* ZrTiMo$_{2}$N$_{4}$ (space group Pmm2), superlattice with 1/1 periodicity: DFT (LDA) mean nearest-neighbour (NN) distance of zirconium for a coordination number of 6 2.220 angstrom
* Fe$_{2}$PtNi (space group P4/mmm): DFT-PBEsol volume per atom 12.1 Å³ per atom
* Sc$_{2}$TaVAl$_{2}$As$_{2}$ (space group Pm), superlattice with 2/2 periodicity: PET-MAD-S 1.6 (machine-learned potential) volume per atom 17.0 Å³ per atom
* BiSbSeTe$_{2}$, two-dimensional crystal, bilayer, 0° twist, Te atop Te: r2SCAN+rVV10 (remark: doubtful) E$_{vac}$ − E$_{CBM}$ 4.28 eV